Simulation summary

crystal; case; method; remark; segregation energy from substitutional solution in bulk copper (negative when the solute is bound) [eV]
cobalt solute at the Σ7 CSL symmetric tilt boundary (321)[1̄11] in fcc copper; Cu-site substitution, d = 3.0 Å from the GB plane, GB area per solute 0.96 nm²; DFT (r2SCAN); this method missed its lab check; -0.02